vdW-DF3-opt2 run on (010) Co2La2Ge2N surface (C2/m, no. 12), 7.9 Å thick film (remark: doubtful: it includes the strain energy of another functional's geometry) finished: surface energy σ = 1.6 J/m2
HSE06 run on Mg-Hf-Zr compound Mg2Hf2Zr (I4/mmm, no. 139), neutral vacant zirconium site, 25-atom host supercell finished: electronic density of states near the Fermi level (within about 0.4 eV) = 0.670 states/eV per atom
r2SCAN+rVV10 run on Ge3Si (Pm), neutral Si vacancy (site 3 of 4), 64-atom cell finished: calculated HOMO-LUMO energy gap ΔEHL = 0.000 eV
HSE06+D3(BJ) run on ZnSnO3 (R3m), sheet, 2 layers (remark: doubtful) finished: electron affinity χ = 5.6 eV
GAM run on (100) Sb6S2Te7 surface (C2/m, no. 12), 8.3 Å thick film (remark: doubtful: it includes the strain energy of another functional's geometry) finished: surface energy σ = 0.0 J/m2
r2SCAN run on B2 PdAl (Pm-3m), Hg substituting for Al, 1 in 16 finished: electronic density of states near the Fermi level (within about 0.4 eV) = 0.313 states/eV per atom
vdW-DF run on Sr2AlNbO6 (Fm-3m), Ir substituting for Nb, 1 in 4 (remark: doubtful: it includes the strain energy of another functional's geometry) finished: energy of substitution = 8.3 eV
HSE06 run on Hf2SnGeO8 (C2/m), neutral Hf vacancy, 36-atom cell (remark: doubtful) finished: calculated max. energy gap near EF = 1.948 eV